Simulation summary

Compound & Symmetry & Method & Electrons per atom (filled shells, Ba 5p) & Band centre from the Fermi level (filled shells, Ba 5p) [eV] & Electrons per atom (filled shells, Au 5d) & Band centre from the Fermi level (filled shells, Au 5d) [eV] & Electrons per atom (filled shells, In 5s) & Band centre from the Fermi level (filled shells, In 5s) [eV] \\
\hline
Ba4AuIn3 & P4/mmm, No. 123 & r²SCAN & 6.0 & -14.13 & 9.9 & -4.30 & 1.7 & -5.02 \\